Zr₂Rh₂Al [Immm, No. 71]; r²SCAN; ρ × λ (worst axis) 20.0 ×10⁻¹⁶ Ω m²
HfZrAu₄ [P4/mmm, No. 123]; r²SCAN; bare plasma frequency ω_pl 2.77 eV; Fermi-surface rms average of v_F 3.64 ×10⁵ m/s; product of resistivity and mean free path 27.3 ×10⁻¹⁶ Ω m²; minimum unscreened plasma frequency 2.34 eV; highest plasma frequency ω_p in any direction 2.96 eV; best-axis ρλ 23.5 ×10⁻¹⁶ Ω m²
Ca₃Ge₃Mo₂O₁₂ [Ia3̄d, No. 230]; HSE06; calculated E_g^dir 2.73 eV
Y₄PtS₃ [Cmmm, No. 65]; r²SCAN (remark: metallic, and in good metals electrons carry most of the heat); K/G 1.82; longitudinal speed of sound 4.92 km/s; sound velocity v_T (shear mode) 2.77 km/s; v_m 3.08 km/s; T_Debye 327 K; minimum lattice thermal conductivity κ_min 0.74 W m-1 K-1
Nb2RhIr [P4/mmm]; r²SCAN; Re(ε) at 633 nm 9.2; imaginary dielectric function ε_2(633 nm) 31
Cs₂Ho₂HfS₆ [C2/m, No. 12]; r²SCAN+rVV10; heat of formation -2.10 eV atom⁻¹
Ca₂ScO₃ [Immm, No. 71]; r²SCAN; distance between the nearest scandium and oxygen atoms 2.22 Å; distance between the nearest calcium and oxygen atoms 2.33 Å
Mg6ZnFeO8 [P4/mmm]; r²SCAN; Néel temperature 118 K; molecular-field ordering temperature 275 K; Curie–Weiss θ -262 K; magnon bandwidth 37 meV; maximum magnon velocity 17 km/s